[DFT (PBEsol)] Fe3Rh2 (P4/mmm): bulk modulus = 217 GPa
[EAM (force field)] Co2FeNi6 (C2/m): bulk modulus = 172 GPa
[PET-OMat-S (machine-learned potential)] Sc3As2S (P63/mmc): bulk modulus = 86 GPa
[SevenNet-0 (machine-learned potential)] Zn2Cd6S7Se (No. 156): bulk modulus = 54 GPa
[MACE-MPA-0 (machine-learned potential)] Sn3Ge12Si (No. 156): bulk modulus = 64 GPa
[DFT (r2SCAN)] Hg3STe2 (No. 44), on the lattice of Cd3STe2: bulk modulus = 48 GPa
[DFT (r2SCAN)] SrSnTeO6 (No. 149): bulk modulus = 101 GPa
[DFT (r2SCAN)] Ge7C (No. 215): bulk modulus = 85 GPa
[DFT (PBEsol)] Sr2Zn2InGa5 (No. 5): bulk modulus = 55 GPa
[MACE-MPA-0 (machine-learned potential)] Ca2Ag2ZnNi7 (No. 6): bulk modulus = 97 GPa
[DFT (PBEsol)] LaTaSbO6 (No. 149), on the lattice of LaRuSbO6: bulk modulus = 162 GPa
[PET-OMat-S (machine-learned potential)] ScIrNiGa (P63mc): bulk modulus = 135 GPa
[DFT (r2SCAN)] TiBi2Sb (No. 36), on the lattice of HfBi2Sb: bulk modulus = 49 GPa
[DFT (PBEsol)] BaHgBi (No. 194): bulk modulus = 32 GPa
[DFT (PBEsol)] Li2CdSiS2Se2 (No. 5): bulk modulus = 42 GPa
[MACE-MPA-0 (machine-learned potential)] FeSn4 (P4/mcc): bulk modulus = 40 GPa